Simulation summary

Task: estimate the revTPSS result for high-pressure clinoenstatite (magnesium metasilicate) (ε$_{biax}$ = +2% in the (100) plane).
Answer: R at 589 nm 6.907 %, real part of the complex refractive index at 589 nm 1.713, imaginary refractive index (589 nm) 0.000, real part of the complex refractive index at 193 nm 1.968 and imaginary refractive index (193 nm) 0.152
As measured, unstrained MgSiO3 (enstatite) has a refractive index of 1.65 (approximate average index).

Q: What does DFT-r2SCAN give for Hf3IrAu2Al3 in P-62m (at 12 GPa)?
A: The R at 589 nm is 48.95 %, the real part of the complex refractive index at 589 nm is 3.263, the imaginary refractive index (589 nm) is 2.719, the real part of the complex refractive index at 193 nm is 1.993 and the imaginary refractive index (193 nm) is 1.951.

Task: estimate the DFT-r2SCAN result for LaCuCoP2 in I-4m2 (remark: doubtful: it relaxed to a cell whose proportions differ from the given one's by over 8%).
Answer: R at 589 nm 41.82 %, real part of the complex refractive index at 589 nm 2.445, imaginary refractive index (589 nm) 2.223, real part of the complex refractive index at 193 nm 1.861 and imaginary refractive index (193 nm) 1.884

Task: estimate the M06-HF result for orthorhombic carbon dioxide (CO$_{2}$) in Cmce.
Answer: R at 589 nm 2.284 %, real part of the complex refractive index at 589 nm 1.356, imaginary refractive index (589 nm) 0.000, real part of the complex refractive index at 193 nm 1.387 and imaginary refractive index (193 nm) 0.000
Measurements on CO2 (cubic) find a refractive index of 1.4 (at 589 nm, solid CO2).

Q: What does OFR2 give for tetragonal VZrCN in P4mm?
A: The R at 589 nm is 42.29 %, the real part of the complex refractive index at 589 nm is 2.764, the imaginary refractive index (589 nm) is 2.234, the real part of the complex refractive index at 193 nm is 2.054 and the imaginary refractive index (193 nm) is 1.918.

Task: estimate the WC result for tetragonal Mg$_{4}$ZrAg$_{5}$ in P4/mmm.
Answer: R at 589 nm 69.69 %, real part of the complex refractive index at 589 nm 1.688, imaginary refractive index (589 nm) 3.879, real part of the complex refractive index at 193 nm 0.851 and imaginary refractive index (193 nm) 1.356

Task: estimate the DFT (LDA) result for A7 phosphorus in R$\bar{3}$m (-3% biaxial strain parallel to (0001), zero out-of-plane strain).
Answer: R at 589 nm 64.00 %, real part of the complex refractive index at 589 nm 4.939, imaginary refractive index (589 nm) 4.427, real part of the complex refractive index at 193 nm 1.066 and imaginary refractive index (193 nm) 3.257
Experimentally, unstrained P (white (yellow), I-43m) has a refractive index of 2.144.

Task: estimate the DFT-r2SCAN result for tetragonal CoPt$_{2}$Ni$_{3}$Si$_{6}$ in P4mm (+1% strain applied along the [110] axis).
Answer: R at 589 nm 51.26 %, real part of the complex refractive index at 589 nm 3.482, imaginary refractive index (589 nm) 2.914, real part of the complex refractive index at 193 nm 1.999 and imaginary refractive index (193 nm) 2.483

Q: What does DFT-PBEsol give for orthorhombic Hf$_{3}$GeO in Cmcm (-1.2% strain applied along the [100] axis)?
A: The R at 589 nm is 49.33 %, the real part of the complex refractive index at 589 nm is 3.143, the imaginary refractive index (589 nm) is 2.765, the real part of the complex refractive index at 193 nm is 1.812 and the imaginary refractive index (193 nm) is 1.871.

Task: estimate the MS-B86bl result for orthorhombic Zr$_{2}$Al$_{3}$ in Fdd2.
Answer: R at 589 nm 51.13 %, real part of the complex refractive index at 589 nm 3.384, imaginary refractive index (589 nm) 2.912, real part of the complex refractive index at 193 nm 1.512 and imaginary refractive index (193 nm) 2.756

Task: estimate the DFT-r2SCAN result for hexagonal tungsten carbide (WC) in P6$_{3}$/mmc.
Answer: R at 589 nm 57.00 %, real part of the complex refractive index at 589 nm 3.877, imaginary refractive index (589 nm) 3.505, real part of the complex refractive index at 193 nm 1.942 and imaginary refractive index (193 nm) 2.107

Q: What does DFT-PBEsol give for MnP-type molybdenum monoarsenide?
A: The R at 589 nm is 44.71 %, the real part of the complex refractive index at 589 nm is 3.521, the real part of the complex refractive index at 193 nm is 2.062 and the imaginary refractive index (193 nm) is 2.745.

Q: What does DFT-r2SCAN give for Pt5Cd in Cmmm?
A: The R at 589 nm is 71.70 %, the real part of the complex refractive index at 589 nm is 2.352 and the imaginary refractive index (193 nm) is 1.578.

Q: What does DFT-r2SCAN give for Ge5S2SeTe2 in I4mm?
A: The R at 589 nm is 61.00 %, the imaginary refractive index (589 nm) is 4.005, the real part of the complex refractive index at 193 nm is 1.113 and the imaginary refractive index (193 nm) is 2.103.

Q: What does DFT-r2SCAN give for CrB-type niobium monoboride (ε$_{biax}$ = +0.75% in the (001) plane)?
A: The R at 589 nm is 52.85 %, the real part of the complex refractive index at 589 nm is 3.178, the imaginary refractive index (589 nm) is 3.083, the real part of the complex refractive index at 193 nm is 1.829 and the imaginary refractive index (193 nm) is 2.257.

Task: estimate the DFT-r2SCAN result for Cu3AsS4 in Amm2.
Answer: R at 589 nm 28.82 %, real part of the complex refractive index at 589 nm 2.222, imaginary refractive index (589 nm) 1.451, real part of the complex refractive index at 193 nm 2.234 and imaginary refractive index (193 nm) 1.565
As measured, Cu3AsS4 (enargite, Pmn21) has a refractive index of 2.93 (middle principal value).

Q: What does DFT-r2SCAN give for PdHg2Zn2 in R-3m?
A: The R at 589 nm is 61.81 %, the real part of the complex refractive index at 589 nm is 2.378 and the imaginary refractive index (589 nm) is 3.674.

Q: What does DFT-PBEsol give for Ru2Si in P-62m?
A: The R at 589 nm is 64.43 %, the real part of the complex refractive index at 589 nm is 2.778 and the real part of the complex refractive index at 193 nm is 1.795.

Task: estimate the DFT-r2SCAN result for rhombohedral In$_{4}$N$_{3}$P in R3m.
Answer: R at 589 nm 22.71 %, real part of the complex refractive index at 589 nm 2.752, imaginary refractive index (589 nm) 0.408, real part of the complex refractive index at 193 nm 1.938 and imaginary refractive index (193 nm) 1.722

Q: What does DFT-r2SCAN give for Hf2Ir2Co2InGa in P-4m2?
A: The R at 589 nm is 44.33 %, the real part of the complex refractive index at 589 nm is 4.468, the imaginary refractive index (589 nm) is 1.485, the real part of the complex refractive index at 193 nm is 1.764 and the imaginary refractive index (193 nm) is 2.477.

Task: estimate the HSE06+BSE result for rhombohedral CdSc$_{2}$SnO$_{6}$ in R3 (-1% strain applied along the [0001] axis).
Answer: R at 589 nm 14.22 % and real part of the complex refractive index at 589 nm 2.211

Q: What does DFT-PBEsol give for Nb5MoSi2 in P-4m2?
A: The R at 589 nm is 56.17 %, the real part of the complex refractive index at 589 nm is 3.749, the imaginary refractive index (589 nm) is 3.415, the real part of the complex refractive index at 193 nm is 1.812 and the imaginary refractive index (193 nm) is 2.455.

Task: estimate the DFT-HSE06 result for hexagonal RbCuSe in P6$_{3}$/mmc.
Answer: R at 589 nm 18.30 %, real part of the complex refractive index at 589 nm 2.455, imaginary refractive index (589 nm) 0.287, real part of the complex refractive index at 193 nm 2.089 and imaginary refractive index (193 nm) 0.978

Q: What does MN12-SX give for 2H-tungsten telluride (-1.5% strain applied along the [11$\bar{2}$0] axis)?
A: The R at 589 nm is 41.50 %, the real part of the complex refractive index at 589 nm is 4.373, the imaginary refractive index (589 nm) is 1.016, the real part of the complex refractive index at 193 nm is 1.575 and the imaginary refractive index (193 nm) is 2.452.

Task: estimate the DFT-PBEsol result for Zn2In2As2SeS in Pm.
Answer: R at 589 nm 33.74 %, real part of the complex refractive index at 589 nm 3.668, imaginary refractive index (589 nm) 0.594, real part of the complex refractive index at 193 nm 1.595 and imaginary refractive index (193 nm) 2.209

Q: What does DFT-r2SCAN give for orthorhombic Mo$_{3}$PtB$_{4}$ in Pmmm (+1% strain applied along the [100] axis)?
A: The R at 589 nm is 60.08 %, the real part of the complex refractive index at 589 nm is 3.169, the imaginary refractive index (589 nm) is 3.791, the real part of the complex refractive index at 193 nm is 2.120 and the imaginary refractive index (193 nm) is 2.307.

Task: estimate the DFT-PBEsol result for PbZnSbF in P4/nmm.
Answer: R at 589 nm 49.55 %, real part of the complex refractive index at 589 nm 4.964, imaginary refractive index (589 nm) 1.947, real part of the complex refractive index at 193 nm 0.824 and imaginary refractive index (193 nm) 1.898